{"compound": "Ba2SeS2", "space_group": "C2/m", "method": "r²SCAN+D4", "wavenumber of the lowest-lying optical phonon at the Brillouin zone centre (negative if imaginary) [1/cm]": 30.75, "average high-frequency dielectric constant": 5.609, "polarization-averaged long-wavelength refractive index": 2.368}
{"compound": "N2OTi2", "space_group": "I4/mmm", "method": "DFT (LDA)", "E_form [eV atom⁻¹]": -2.2}
{"compound": "Ge4Pb3Sn", "space_group": "P3m1", "method": "DFT-PBEsol", "E_form [eV atom⁻¹]": 0.2}
{"compound": "ordered CsAgSe0.5Te0.5", "space_group": "P4mm", "method": "vdW-DF", "theoretical minimum direct band gap [eV]": 0.929}
{"compound": "C2LiO2", "space_group": "C2/m", "method": "DFT-HSE06", "remark": "without LO-TO splitting", "highest phonon wavenumber at q = 0 (without LO–TO splitting) [1/cm]": 1903}
{"compound": "TaNi5", "space_group": "F-43m", "system": "+2.4% uniaxial strain along [111], other dimensions held", "method": "optB88-vdW", "theoretical band gap [eV]": 0.0}
{"compound": "CoGa4Ge4Ni3", "space_group": "I-42m", "system": "uniaxial ε_[110] = -3.6%, ε_⊥ = 0", "method": "DFT-r2SCAN", "mean density of states in a window of roughly ±0.4 eV centred on E_F [states/eV per atom]": 0.437, "strain energy [meV atom⁻¹]": 12.82, "applied uniaxial stress (σ > 0 for tension) [GPa]": -8.047}
{"compound": "HgCd3S2Se2", "space_group": "R3m", "method": "WC", "mean density of states in a window of roughly ±0.2 eV centred on E_F [states/eV per atom]": 0.291}